* monoclinic P21/c Hf₀.₅Zr₀.₅O₂ with 3.12% cation-site Zn doping and 1.56% of O sites vacant for charge compensation, clamped to the polar phase's (001) plane at 0% biaxial strain, in its own lowest orientation, one quasi-random Zr16Hf15ZnO63 cell: r²SCAN+rVV10 effective coordination number of zinc 5.5, average first-shell bond length of Zn 2.120 Å, effective coordination number of hafnium 6.7, average first-shell bond length of Hf 2.123 Å, effective coordination number of zirconium 6.6, average first-shell bond length of Zr 2.135 Å